With r2SCAN+U, we obtain for a neutral As vacancy in SrV11As8O35 (space group P4) (As-rich) an energy of formation of 2.05 eV.
Calculations on hydridosilsesquioxane (space group R$\bar{3}$) with r2SCAN+D4 yield a density ρ of 2.06 g cm⁻³ and an energy above the convex hull of competing phases of 34 meV/atom. Measurements on it find a density of 1.88 g/cm³ (293 K).
Calculations on Be$_{15}$Ni$_8$Ta$_6$ (space group Fm$\bar{3}$m) with r2SCAN yield a shear modulus μ of 143 GPa and a tensile modulus of 346 GPa.
Calculations on Sb3AsI12Br8Cl24 (space group P-1) with HSE06 yield a theoretical VBM–CBM gap of 1.30 eV.
Calculations on Nb$_6$AlSc$_4$MnO$_{24}$ (space group P$\bar{1}$) with r2SCAN yield a bulk modulus B of 185 GPa.
Calculations on WTaInTlO$_6$ (space group Imma) with r2SCAN yield a formation enthalpy of -2.14 eV atom⁻¹.
Calculations on Cs2RbYH5F (space group I4mm) with HSE06 yield a theoretical VBM–CBM gap of 3.76 eV.
Calculations on W$_3$TeO$_{12}$ (space group P1) with r2SCAN yield an average volume per atom of 12.6 Å^3/atom.